amorphous InGaZnO4 (cooled at 270 K/ps), defect-free, quenched sample 3 by LAK ΔSCF on r2SCAN geometries (remark: such values missed their lab check; a learned potential made the glass) → avg. O 1s − In 3d BE separation shift (sample minus In2O3 crystal) 0.08 eV, average O 1s − Ga 2p core-level binding energy difference minus that of crystalline β-Ga2O3 -0.29 eV, avg. O 1s − Zn 2p BE separation shift (sample minus ZnO crystal) -0.29 eV
isolated system of one neutral potassium atom and one neutral tin atom, lowest electronic state found, relative to the separate atoms by scalar-relativistic PBE0 (remark: not checked against measurements) → interaction potential at an internuclear distance of 2 Å 4.407 eV, interaction potential at an internuclear distance of 2.2 Å 2.004 eV, interaction potential at an internuclear distance of 2.4 Å 0.377 eV, interaction potential at an internuclear distance of 2.6 Å -0.566 eV, interaction potential at an internuclear distance of 2.8 Å -1.076 eV
elementary step CH3NCH2* → CH2NCH2* + H* on β-Mo2N(001) (Mo/N termination) by r2SCAN+rVV10//rev-vdW-DF2 (remark: not checked against measurements; the program warned about an electronic state) → energy change of the surface reaction, each species adsorbed on its own -0.15 eV
Au (Fm-3m, no. 225), Nb at a substitutional site by RPBE (remark: the same calculation in PBEsol missed its lab check) → relaxation volume ΔV_rel -0.1 Å^3, slope of the defect formation energy versus biaxial strain in the (111) plane (tensile positive) 0 meV/%, strain coefficient of the formation energy for uniaxial stress along [100], tension positive 0 meV/%
Nb4NiSi (P4/mcc), r2SCAN structure by r2SCAN + Boltzmann transport with a constant relaxation time (remark: this method missed its lab check on Hall coefficients for a constant mean free path; so anisotropic that a polycrystal's value can lie far from the mean) → ordinary Hall coefficient for B ∥ a and ωcτ ≪ 1 at 295 K (RH < 0 for electrons) 2.33 ×10⁻¹⁰ m³/C, low-field ordinary Hall coefficient RH at 295 K for B ∥ c 2.45 ×10⁻¹⁰ m³/C, orientation-averaged normal Hall coefficient at 295 K (low field, negative for n-type conduction) 2.37 ×10⁻¹⁰ m³/C
0.25 ML O(hcp)/Ru(0001)-(2×2), surface Ru atom (bonded to H and 9 Ru; 1.2 Å below the adsorbate-free surface's top heavy atom) beside the adsorbed product of the step H2O → OH* + H* (H2O dissociates at a bond to H), coverage 0.99 per nm² by r2SCAN on r2SCAN+rVV10 geometries (remark: the product may have lower forms) → Bader effective charge of ruthenium in the ground state 0.05 e, Bader charge of Ru with the core hole (hole charge included) -0.25 e
SiF3 adsorbed on the Mo(111) surface by rev-vdW-DF2 → net adsorbate charge (Bader partitioning of the electron density) -0.90 e, work function change upon adsorption at one adsorbate per 1.2 nm² 0.30 eV, highest harmonic vibrational frequency of the adsorbate 627 1/cm
bare monoclinic-phase ZrO2 (-111) substrate, C atom (in C9H24HfN3; bonded to 3 H and N; one of 3 alike) of the adsorbed product of the step Hf(NEtMe)4 → Hf(NEtMe)3* + NEtMe*, coverage 0.75 per nm² by r2SCAN ΔSCF on r2SCAN+rVV10 geometries (remark: its lab check passed, but had no case like this; the product may have lower forms) → C 1s core-level binding energy (CLBE, from the surface's pre-adsorption vacuum level, aligned to one measured peak) 290.57 eV
gaseous TiH(NHMe)3⁺, doublet, rearranged, cation of: hydridotris(methylamido)titanium by ωB97X-D3(BJ) → shortest d(Ti–N) 1.856 Å
Ni(CH3C(O)CHC(CH2)O) adspecies on (111)-oriented Ni by rev-vdW-DF2 → net adsorbate charge (Bader partitioning of the electron density) -0.30 e, work function change upon adsorption at one adsorbate per 0.85 nm² -0.89 eV, highest harmonic vibrational frequency of the adsorbate 3065 1/cm
oxidative attack of CH3C(O)OOH on the Ge–H bond of the SiGe model cluster GeH(SiH3)F-H in aqueous solution, 3 further explicit waters, etchant at 1 mol/L, an alternative to the lowest path found, one-step oxidation by r2SCAN-D4/SMD//B3LYP-D4 (remark: this method missed its lab check; ωB97M-V's barriers for Ge and SiGe are far above those from measured etch rates) → Gibbs free energy of activation ΔG‡ at 25 °C for the greatest climb from the reactants or any previously reached minimum 64.4 kJ mol⁻¹
TiAl3 (I4/mmm, no. 139), Ag at the Al position, the lowest of the inequivalent sites, rich limits set by the pure elements or spontaneous vacancies, ignoring other compounds by DFT (r2SCAN) (remark: not checked against measurements) → Ag impurity formation energy in the Ti-rich limit, referenced to bulk Ag 0.58 eV, Ag impurity formation energy in the Al-rich limit, referenced to bulk Ag 1.16 eV
zinc-blende AlP (F-43m), Be on Al's site by hybrid DFT (HSE06) (remark: not checked against measurements) → highest stable charge q 0.00 e, lowest stable charge state q -1 e
calcium and silicon co-doped AlN, hexagonal BN-like polymorph with planarity enforced, 25% and 25% of cation sites respectively, stress-free, one quasi-random Al24Ca12Si12N48 cell by r2SCAN+rVV10 → mean Bader charge on Al atoms 2.50 e, mean Bader charge on Ca atoms 1.43 e, mean Bader charge on Si atoms 3.08 e, mean Bader charge on N atoms -2.37 e
fluorine-covered rutile GeO2(110) slab with 5.6 atop and 5.6 bridge-site F atoms per nm², etch step *GeF + *O + HF(g) + H2O(g) → *GeF-F + *O-H + H2O(g) (HF splitting its H-F bond over GeF and O, with H2O as the proton's relay), 1.07 nm² cell by ωB97M-V//r2SCAN+rVV10 (remark: not checked against measurements; sensitive to the slab's thickness) → total binding energy of the two co-adsorbed molecules before reaction (negative if bound) -0.86 eV
fluorinated β-Ga2O3(010) with 11.6 F/nm², reaction Ga* + 3 F* + 2 iPrOH(g) → Ga vacancy + GaF(OiPr)2(g) + 2 HF(g) at a top Ga atom (originally bonded to 3 F and 2 O), 1.37 nm² cell by ωB97M-V//r2SCAN+rVV10 (remark: r2SCAN+rVV10 missed its lab check on which materials etch; the surface is metastable, as it has a lower form) → overall reaction energy, normalized per atom removed 5.27 eV